Calculated properties

[PBEsol on HSE06 geometries] baddeleyite-type HfO2, Hf-site Mo, charge 0, spin 1, about C1 symmetry, nucleus: Hf with 7 O at 2.04 to 2.24 Å, 3.41 Å from the atom with the most spin (remark: hardly checked against measurements for such a metal; the isotropic part lacks core polarization): A_iso(¹⁷⁷Hf) = 6.35 MHz, axial part (A∥ − A_iso)/2 of the ¹⁷⁷Hf hyperfine tensor = 0.29 MHz
[DFT-r2SCAN] InGaZnO4 (amorphous, low density, 5.24 g/cm³), O atom (bonded to 1 In, 1 Ga and 1 Zn; 3.61 Å from the defect) at an O vacancy (charge +2; the missing O was bonded to 2 In and 2 Zn; nearest metals Zn at 2.3 Å, Zn at 3.1 Å, In at 3.1 Å and In at 3.2 Å) (remark: not checked against measurements; a learned potential made the glass; without the cell's charged background, about 0.2 eV higher per unit of positive charge; with the core hole its sign may differ): ΔEB(O 1s, initial state) with respect to the pristine-film O average = 0.30 eV, O 1s binding energy shift in the initial-state approximation, relative to the same atom without the defect = -0.33 eV